monoclinic gallium(II) telluride by r2SCAN+rVV10 -> mean phonon frequency (Ga) 162 cm-1, mean phonon frequency (Te) 107 cm-1
LiSrC3O3N3 in C2/c by DFT-r2SCAN -> mean phonon frequency (Li) 413 cm-1, mean phonon frequency (Sr) 122 cm-1, mean phonon frequency (C) 989 cm-1, mean phonon frequency (O) 510 cm-1, mean phonon frequency (N) 716 cm-1
Nb$_3$AsP$_6$O$_{24}$ in R3 by DFT-r2SCAN -> mean phonon frequency (Nb) 267 cm-1, mean phonon frequency (As) 162 cm-1, mean phonon frequency (P) 639 cm-1, mean phonon frequency (O) 497 cm-1
CuAlGeS$_4$ in I$\bar{4}$ by DFT-r2SCAN -> mean phonon frequency (Cu) 116 cm-1, mean phonon frequency (Al) 327 cm-1, mean phonon frequency (Ge) 207 cm-1, mean phonon frequency (S) 267 cm-1
potassium closo-dodecaborate in Fm$\bar{3}$ by DFT-r2SCAN -> mean phonon frequency (K) 92 cm-1, mean phonon frequency (B) 721 cm-1, mean phonon frequency (H) 1382 cm-1
ZnScRhO$_4$ in Imma by DFT-r2SCAN -> mean phonon frequency (Zn) 181 cm-1, mean phonon frequency (Sc) 277 cm-1, mean phonon frequency (Rh) 244 cm-1, mean phonon frequency (O) 469 cm-1
Hg-1201 in P4/mmm by DFT-r2SCAN -> mean phonon frequency (Ba) 109 cm-1, mean phonon frequency (Cu) 220 cm-1, mean phonon frequency (Hg) 83 cm-1, mean phonon frequency (O) 340 cm-1
alpha-terbium sesquisulfide by DFT-r2SCAN -> mean phonon frequency (Tb) 108 cm-1, mean phonon frequency (S) 238 cm-1